First-principles data

compound & space group & system & functional & remark & conduction-band effective mass [m_e] \\
\hline
lead cadmium sulfide Pb$_{3}$CdS$_{4}$ & P4/mmm & - & MS-B86bl & - & 0.33 \\
Bi$_{6}$Se$_{4}$S$_{2}$Te$_{3}$ & P$\bar{1}$ & - & r²SCAN+D3(BJ) & - & 0.17 \\
C10H9N3 & P-1 & at 1 GPa & rVV10 & doubtful & 6.15 \\
Hf$_{2}$SnS$_{5}$Se & P3m1 & (0001)-plane biaxial strain: -1.5% & TASK & - & 0.51 \\
Ga6PAs5 & C2 & +3% uniaxial strain along [100], other dimensions held & MVS & doubtful & 0.19 \\
C$_{14}$H$_{6}$Mn$_{2}$O$_{6}$ & P$\bar{1}$ & under 1.5 GPa pressure & HSE06+D3 & - & 5.47 \\
CaPAsO$_{6}$ & P312 & lattice fixed to that of CaSbAsO$_{6}$ & GGA-PBEsol & - & 0.45 \\
zinc mercury selenide Zn$_{2}$HgSe$_{3}$ & P1 & lattice fixed to that of Zn$_{2}$HgS$_{3}$ & r²SCAN & - & 0.42 \\
Zn$_{3}$Se$_{2}$Te & I$\bar{4}$m2 & +3% strain along [100], no Poisson relaxation & GGA-PBEsol & - & 0.08 \\
MgSi$_{2}$O$_{5}$ & Cmcm & - & DFT-LDA & - & 0.53 \\
Cd$_{6}$MgZnS$_{6}$Se$_{2}$ & Fmm2 & (010)-plane biaxial strain: +3.6% & GGA-PBEsol & - & 0.11 \\
chalcopyrite LiInSe$_{2}$ & - & - & GGA-PBEsol & - & 0.21 \\